{"formula": "SnSiO4 (100) surface", "sg": "P-421m, no. 113", "case": "4.5 Å film", "xc": "RPBE", "ionization potential [eV]": 7.73}
{"formula": "InSc3N4 (010) surface", "sg": "P21/m, no. 11", "case": "6.5 Å film", "xc": "DFT (PBE)", "ionization potential [eV]": 4.09}